Simulation summary

DFT (PBEsol) gives V₂Mo₅ (C2/m) a θ_D^el of 465.9 K. DFT (r2SCAN) predicts that Na₂H₂Te (C2/c) has a θ_D^el of 220.3 K.